{"compound": "zircon-type YVO₄", "method": "r²SCAN+rVV10", "energy of formation [eV per atom]": -3.33}
{"compound": "Rh₂CdGe", "space_group": "P4/mmm, no. 123", "method": "r2SCAN meta-GGA", "energy of formation [eV per atom]": -0.41}
{"compound": "Lu₃InSe₆", "space_group": "Fdd2, no. 43", "method": "r²SCAN+rVV10", "energy of formation [eV per atom]": -1.71}
{"compound": "In2Ge2O7", "space_group": "Fd-3m", "method": "r²SCAN+rVV10", "energy of formation [eV per atom]": -1.92}
{"compound": "Na₃ScBr₆", "space_group": "R3, no. 146", "method": "r²SCAN+rVV10", "energy of formation [eV per atom]": -1.85}
{"compound": "Pd₆B", "space_group": "P2/c, no. 13", "method": "r2SCAN meta-GGA", "energy of formation [eV per atom]": -0.17}
{"compound": "Be₃Te₂I₂", "space_group": "P-4m2, no. 115", "method": "r²SCAN+rVV10", "energy of formation [eV per atom]": -0.53}
{"compound": "BaZrO₃", "space_group": "R-3, no. 148", "method": "r²SCAN+rVV10", "energy of formation [eV per atom]": -3.52, "measured": "BaZrO3 (Pm-3m): formation enthalpy = -1779.5 kJ/mol (298 K)"}
{"compound": "CeS", "space_group": "Fm-3m", "method": "DFT (PBE)", "energy of formation [eV per atom]": -2.06, "measured": "formation enthalpy = -459.4 kJ/mol, or -2.381 eV/atom (298 K)"}
{"compound": "matlockite-type SrBrF", "space_group": "P4/nmm, no. 129", "method": "vdW-DF3-opt2", "energy of formation [eV per atom]": -3.23}
{"compound": "La₂ScMgSb₂", "space_group": "P-4m2, no. 115", "method": "r²SCAN+rVV10", "energy of formation [eV per atom]": -0.93}
{"compound": "ZrCu₂Cd", "space_group": "Fm-3m, no. 225", "method": "DFT (PBE)", "energy of formation [eV per atom]": -0.17}
{"compound": "PbNbSe₂", "space_group": "P-6m2, no. 187", "method": "r²SCAN+rVV10", "energy of formation [eV per atom]": -0.84}
{"compound": "BaAu₅", "space_group": "P6/mmm, no. 191", "method": "r2SCAN meta-GGA", "energy of formation [eV per atom]": -0.49}
{"compound": "Na2NiO2", "space_group": "Immm", "method": "r2SCAN meta-GGA", "energy of formation [eV per atom]": -1.38}
{"compound": "CaCu₂Be₃", "space_group": "P6/mmm, no. 191", "method": "DFT (PBEsol)", "energy of formation [eV per atom]": -0.01}